First-principles data

[PBEsol] HfTaFe4 [F-43m]: density of states N(E) averaged over approximately E_F ± 0.4 eV = 1.081 states/eV per atom, spin polarization near the Fermi level = -20.30 %, Voigt–Reuss–Hill shear modulus = 89.66 GPa, Young's modulus (Voigt–Reuss–Hill average) = 234.6 GPa, elastic stiffness c11 = 296.9 GPa, elastic stiffness c12 = 157.4 GPa
[PBEsol] tetragonal RhNi [I4₁/amd], neutral vacancy on the Rh sublattice, 36-atom cell: density of states N(E) averaged over approximately E_F ± 0.4 eV = 1.696 states/eV per atom
[r2SCAN] rhombohedral Sc₄PdCu₂Ga [R-3m], neutral vacancy on the Cu sublattice, 32-atom cell: density of states N(E) averaged over approximately E_F ± 0.4 eV = 0.683 states/eV per atom
[PBEsol] tetragonal Zr₂TiAu [P4/mmm]: density of states N(E) averaged over approximately E_F ± 0.4 eV = 0.882 states/eV per atom